Calculated properties

* CdSnTe3 (R3m, rhombohedral), under uniaxial strain of +4.5% in the [1-100] direction: DFT (PBE) calculated energy band gap 0.00 eV